{"compound": "Hf₂Ge", "system": "(101) thin film, thickness of about 8 Å, with substitution of the outermost Hf by Li", "method": "DFT-PBEsol", "computed band-gap energy [eV]": 0.00}
{"compound": "GeSi₃C₃Sn", "space_group": "#156", "method": "PBE+D3", "average DOS within approximately ±0.2 eV of the Fermi level [states/eV per atom]": 0.147}
{"compound": "24R-SiC", "space_group": "R3m", "system": "Al substituting for Si (site 6 of 8), 4.17% Al", "method": "DFT-PBEsol", "computed widest DOS gap near the Fermi level EF [eV]": 1.243, "computed energy gap between occupied and unoccupied states [eV]": 0.000, "experimental value": "undoped SiC (24R, R3m): band gap 2.73 eV (indirect, exciton energy gap (exciton binding energy not added), low temperature, optical absorption and luminescence)"}
{"compound": "TiWGa6", "space_group": "C2/m", "system": "(010) surface, 5.7 Å film", "method": "DFT-r2SCAN", "average DOS within approximately ±0.2 eV of the Fermi level [states/eV per atom]": 0.518}